First-principles data

## AlSb (No. 216), slip by 1/6[11-2] on the (111) plane, glide set, n-type, free carriers 10×10²⁰ /cm³
r²SCAN results
Burgers vector magnitude of the slip: 2.522 Å

## reaction Ru(cymene)(tmm)* + O* → Ru(CH2C(CH)CH2)(cymene)* + OH* on Ru(0001), cymene: p-cymene, tmm: trimethylenemethane
rev-vdW-DF2 results
remark: this method puts whole depositions too far uphill
reaction energy E_rxn, non-interacting separate adsorbates: -2.17 eV

## gas-phase dissociative ionization e⁻ + Si(iPr)3 → Si(iPr)2⁺ + iPr + 2 e⁻
ωB97M-V//ωB97X-D3(BJ) results
remark: not checked against measurements
thermochemical threshold Eth(0 K): 9.55 eV

## one Pd atom on a freestanding ML h-BN membrane with a single N-site vacancy (V_N)
rev-vdW-DF2 on r²SCAN+rVV10 geometries results
remark: the same calculation in r2SCAN+rVV10 missed its lab check
binding energy at the most stable site, relative to the free atom (positive = bound): 4.69 eV
energy at the penetration transition state, referenced to the free atom: -0.86 eV
lowest-energy-site energy with respect to an adatom on the pristine monolayer: -3.58 eV
energy of the penetration transition state referenced to the adatom on the pristine sheet: 0.25 eV

## Ni(EtCp)2 adsorbed on hydroxylated α-Al2O3(0001), with 15.3 bridging OH per nm², molecular adsorbate, areal density 0.73 nm⁻²
rev-vdW-DF2//r²SCAN+rVV10 results
remark: not checked against measurements
adsorption energy (negative if bound): -0.87 eV

## hydrogen interstitial (H_i) in amorphous Ga-Zn oxide with Ga:Zn = 1:2
HSE06 results
remark: a learned potential made the glass; not checked against measurements; in r2SCAN it would probably ionise first at some sites
standard deviation over sites of the lowest single-hop migration barrier for H moving between metal atoms, charge state -1: 0.33 eV

## reaction Co(iPr-amd)2(g) + 3/2 Al(CH3)2Cl(g) → CoAl(s) + 1/2 AlCl3(g) + 17/6 CH3CHCH2(g) + 2 CH3CN(g) + 2 HCN(g) + 9/2 CH4(g), iPr-amd: N,N'-diisopropylacetamidinate
rev-vdW-DF2 results
remark: this method missed its lab check, putting depositions too far uphill
reaction energy without zero-point or thermal corrections: 3.06 eV
reaction free energy at 200 °C with each gas at 1 bar: -4.43 eV
reaction free energy at 300 °C with each gas at 1 bar: -5.83 eV
reaction free energy at 400 °C with each gas at 1 bar: -7.21 eV

## EtCOOH adsorbed on bare CoSi2(111), ending in a Si-Co-Si trilayer, molecular adsorbate, areal density 0.91 nm⁻²
rev-vdW-DF2 results
remark: not checked against measurements; at best metastable, as a reacted form is lower in r2SCAN+rVV10
adsorption energy (negative if bound): -0.88 eV